(010) Ge3SSeTe surface (#8), film thickness 5.9 Å
functional: HSE06
ionization energy: 4.93 eV

HfO2 (P42/nmc), (100) surface, 7.1 Å film
functional: PBEsol
remark: doubtful: the cells may differ in a second way, such as a distortion that only some of them made, so their differences needn't come from the stated change
ionization energy: 5.79 eV

(010) Cd2HgSe2Te surface (#8), film thickness 6.6 Å
functional: HSE06
ionization energy: 5.87 eV

(100) Na2PtSe2 surface (#36), film thickness 3.7 Å
functional: HISS
ionization energy: 4.85 eV

(010) YTaIr2Sb2 surface (#31), film thickness 9.0 Å
functional: r2SCAN
ionization energy: 3.36 eV

trigonal Na3InCl6 (P-31c), (0001) surface, 12.4 Å film
functional: r2SCAN+D4
ionization energy: 8.70 eV

(010) AgBi2S3F surface (#11), film thickness 3.9 Å
functional: HSEsol+SOC
ionization energy: 6.15 eV

(100) PoGa2Se4 surface (#87), film thickness 11.3 Å
functional: LAK
ionization energy: 5.77 eV

(101) Hg2SiS4 surface (#121), film thickness 15.1 Å
functional: PBEsol
ionization energy: 6.21 eV

(100) SrCaMgAsSb surface (#36), film thickness 9.0 Å
functional: HLE16
ionization energy: 4.23 eV

(100) Cd2Hg2ZnS5 surface (#119), film thickness 6.1 Å
functional: HSEsol
ionization energy: 6.23 eV

(001) CeTeCl surface (#129), film thickness 8.1 Å
functional: HISS
ionization energy: 6.66 eV

HfTe5 (#8), 2D sheet, 1L nanosheet
functional: N12-SX
ionization energy: 4.78 eV

(100) InGa5N6 surface (#5), film thickness 4.9 Å
functional: r2SCAN
ionization energy: 5.84 eV

(11-20) ordered LaP0.5As0.5 surface (#166), film thickness 8.5 Å
functional: HSE06
remark: doubtful: this k-mesh is coarse for a metal
ionization energy: 3.71 eV

(100) InAl2NP2 surface (#119), film thickness 9.4 Å
functional: r2SCAN+SOC
ionization energy: 4.95 eV